{"compound": "wurtzite ZnO", "space_group": "P63mc", "system": "Ag on Zn's site next to Sn on Zn's site, charge +2, spin 1/2, about C1 symmetry, nucleus: Ag with 4 O at 2.03 to 2.51 Å, part of the defect and with the most spin", "method": "hybrid DFT (HSE06)", "remark": "transition-metal guests' couplings missed their lab check; the orbital term is left out, and may be large", "isotropic ¹⁰⁷Ag hyperfine coupling a [MHz]": 80.8, "axial ¹⁰⁷Ag hyperfine coupling b (A∥ = a + 2b) [MHz]": 27.5}